Calculated properties

At the MACE-MPA-0 (machine-learned potential) level, BaSrAl$_{4}$O$_{8}$ (P$\bar{3}$1m) shows an elastic modulus C$_{44}$ of 40.92 GPa, a Poisson's ratio (Voigt–Reuss–Hill average) of 0.283, a longitudinal sound speed in the polycrystalline material of 6.358 km s⁻¹, an isotropic aggregate V$_{S}$ of 3.499 km s⁻¹ and an elastic Debye temperature θ$_{D}$ of 481.1 K.

According to r2SCAN, Ti$_{2}$AlSi (P4/mmm) has an average volume per atom of 15.0 A^3/atom.

According to LAK, ZrIrZnIn (F-43m) (remark: doubtful: the gap is so narrow that the bands may be crossed or inverted) has a calculated E$_{g}$ (direct) of 1.022 eV.

At the B1WC level, Mg5Se4Te (R3m) shows a calculated energy band gap of 2.37 eV.

According to r2SCAN, In$_{6}$Sb$_{3}$Te$_{2}$Se (C2/m) has an average distance from Sb to its 6 nearest neighbors of 3.044 angstrom.

At the PET-OMAD-S (machine-learned potential) level, B11 TiAu shows a bulk modulus of 150 GPa.

At the PBEsol level, V$_{3}$Nb (P4/mmm) (remark: doubtful) shows a phonon-limited in-plane resistivity ρ$_{ab}$ at 300 K of 33.77 μΩ·cm, a phonon-induced electrical resistivity in the c direction at 300 K of 32.39 μΩ·cm, a λ$_{ep}$ of 1.772 and an average distance an electron travels between collisions at 300 K of 1.340 nm.

At the PBEsol level, PbInN (P4/nmm) shows a formation energy per atom of 0.47 eV per atom.

At the PBEsol level, In2S3 (Imm2) (+2% uniaxial strain along [100], other dimensions held) (remark: doubtful) shows an orientationally averaged electronic relative permittivity ε$_{r}$,∞ of 6.479 and an orientationally averaged refractive index in the long-wavelength limit of 2.545. Experiment gives In2S3 (β, I41/amd) an electronic permittivity of 6.5 (300 K, n-type). Experiment gives In2S3 (γ, P-3m1) a refractive index of 2.84 (300 K, Sb-doped).

At the r2SCAN level, TiNbWAl$_{9}$ (Fmm2) shows an average volume per atom of 15.3 A^3/atom.

At the PET-OMAD-S (machine-learned potential) level, MgTaIrZn (F$\bar{4}$3m) shows a lowest optical-branch frequency at the BZ center (negative for an imaginary mode) of 106.9 cm^-1.

At the BEEF-vdW level, RbH$_{2}$I (Pmmn) (remark: doubtful: it relaxed to a cell whose proportions differ from the given one's by over 8%) shows a calculated energy band gap of 4.20 eV.

According to PET-OMat-S (machine-learned potential), ordered Ga$_{0.4}$Al$_{0.6}$P (I$\bar{4}$m2) (P = 3 GPa) has an average volume per atom of 20.2 A^3/atom.

According to MACE-MPA-0 (machine-learned potential), stannite Cu$_{2}$ZnGeSe$_{4}$ (I$\bar{4}$2m) (biaxially strained by +2% in the (001) plane) has a strain energy per atom of 3.556 meV per atom and an average of the two in-plane principal stresses (tension taken as positive) of 1.241 GPa.

According to HSE06, W$_{2}$MoSi (Ama2) has a formation energy per atom of -0.15 eV per atom.

According to r2SCAN, MnGa (P2$_{1}$3) has a magnetization M of 1.59 μ_B/atom.

According to r2SCAN, YTiGe (P4/nmm) has a D(E) averaged from about 0.4 eV below to about 0.4 eV above E$_{F}$ of 0.922 states/eV per atom.

At the HSE06 level, LiScTe$_{2}$ (R$\bar{3}$m) shows a calculated E$_{g}$ (direct) of 2.093 eV.

According to PBEsol, Mg3N2 (R-3c) (-0.5% uniaxial strain along [0001]) has a lowest optical-branch frequency at the BZ center (negative for an imaginary mode) of 221.9 cm^-1, a mean κ$_{lat}$ (T = 300 K) of 14.84 W m-1 K-1, a 300 K lattice thermal conductivity (LTC) transverse to the c axis of 14.36 W m-1 K-1, a lattice contribution to the c-axis thermal conductivity at 300 K of 15.81 W m-1 K-1 and an orientation-averaged phonon thermal conductivity at 300 K for isotopically pure material of 15.50 W m-1 K-1.

At the HSE06 level, ScZrO (P4/nmm) shows a lowest optical-branch frequency at the BZ center (negative for an imaginary mode) of 116.4 cm^-1.

At the SCAN level, KTaO$_{3}$ (Pm$\bar{3}$m) ([001]–[110] shear strain: +3.6%) shows a strain energy per atom of 5.607 meV per atom and a τ$_{shear}$ of 3.938 GPa.

According to r2SCAN+SOC, Ca$_{2}$Cu$_{2}$AsSb (P$\bar{6}$m2) (biaxially strained by -2.4% in the (10$\bar{1}$0) plane) has a D(E) averaged from about 0.2 eV below to about 0.2 eV above E$_{F}$ of 0.117 states/eV per atom, a strain energy per atom of 10.23 meV per atom and an average of the two in-plane principal stresses (tension taken as positive) of -3.280 GPa.

At the HISS level, Al$_{3}$BN$_{3}$P (P3m1) shows an average volume per atom of 10.7 A^3/atom.

At the MACE-MPA-0 (machine-learned potential) level, MgPbCdO2ICl (Cm) shows a formation energy per atom of -1.48 eV per atom.